## Zr2CuGe4 [Cmcm], (001) surface, 5.6 Å film
GGA-PBEsol results
mean distance to the closest neighbouring atom: 2.595 Å
z_max − z_min of the slab's atomic positions: 4.006 Å
shortest nearest-neighbor distance: 2.402 Å

## HfNi2Si2 [I4/mmm], Sb substituting for Hf, 1 in 5
GGA-PBEsol results
ΔE_sub: 4.18 eV

## Cs2PtF4Cl2 [I4/mmm]
PET-MAD-S 1.6+D3(BJ) (machine-learned potential) results
second-order elastic constant C44: 6.57 GPa
ν_VRH: 0.269
polycrystalline longitudinal sound velocity: 2.542 km s⁻¹
isotropic aggregate VS: 1.429 km s⁻¹
elastic Debye temperature θD: 168.6 K

## BaRh2In(10-10) slab [P63/mmc], 8.0 Å thick film
HISS results
DOS near EF (about ±0.2 eV): 0.448 states/eV per atom

## tolbachite (CuCl2) [C2/m], sheet, 1 layer
LDA results
net spin moment: 0.33 μB per atom

## In7GaSe5S3 [P3m1]
GW (G₀W₀@r²SCAN) results
calculated widest band gap in the vicinity of the Fermi level: 1.328 eV
calculated occupied-unoccupied gap: 1.328 eV

## Sr4CaO5 [I4/m]
r²SCAN-L results
calculated band gap: 3.52 eV

## MgZn3S3Te [Pm], Li-on-Zn substitution (Li(Zn)) (site 3 of 3), dopant: Li, 8.33%
GGA-PBEsol results
remark: doubtful
total spin magnetic moment of the cell: 0.258 μB
max. atomic spin moment ms: 0.045 μB

## HfZrGe2 [R-3m], neutral Hf antisite on the Zr site (Hf(Zr)), 28-atom supercell, elemental reference states
r²SCAN+SOC results
remark: doubtful: it includes the strain energy of another functional's geometry
E_f: 0.35 eV

## Sr4Pb4S4TeSe3 [R3m]
GGA-PBEsol results
electron band mass: 0.22 mₑ

## Pd2ZnIn [P4/mmm], neutral Zn vacancy (V(Zn)), 32-atom supercell, elemental reference states
r²SCAN results
E_f: 1.57 eV

## TiSiC2 [P-4m2], neutral H at an interstitial site (H(i)), calculated in a cell of 32 atoms
HSE results
calculated widest band gap in the vicinity of the Fermi level: 1.666 eV
calculated occupied-unoccupied gap: 0.000 eV